DFT results

According to r²SCAN+U, Mn2MoNiO6 in R3, #146 has an energy above competing phases of 60 meV/atom.